CsGeHgRbSe4 (I-4) | DFT (LDA) (remark: doubtful: the cell and its end members may not have kept one structure) | ΔE_mix vs. I-4 Rb2HgGeSe4 and I-4 Cs2HgGeSe4: 11.43 meV per atom
In3NiPd2 (P-3m1) | DFT (PBEsol) | volume: 16 Å3/atom
CaNi2PdZn2 (P-3m1) | hybrid DFT (HSE06) | elastic modulus C33: 87.67 GPa | elastic modulus C44: 22.87 GPa | Poisson's ratio (Voigt–Reuss–Hill average): 0.314 | isotropic aggregate VP: 4.293 km/s | isotropic aggregate VS: 2.237 km/s | Debye temperature derived from elastic moduli: 294.2 K
AlGaMgS2Te2 (P1) | AK13 | conduction-band effective mass: 0.75 m_e